DFT results

rev-vdW-DF2 gives IrF₆* ⟶ IrF₅* + F* on a 7.6 nm⁻² Cl-precovered, Si-terminated IrSi(011) surface (b < a < c) (cell cross-section 1.57 nm^2) (remark: the barrier may be too high, as the path starts above the reactants' lowest state; the layer rearranges into a higher form than its reference, and a lower one may exist; the saddle is mainly another motion than the bond's breaking) a TS Ir···F distance (bond cleavage) of 2.25 Å, a modulus of the imaginary harmonic frequency of the transition structure on a rigid slab of 32 cm^-1, a total net Bader charge of the adsorbed species in the TS geometry of -1.82 e and a ZPE correction to the forward barrier of -0.01 eV.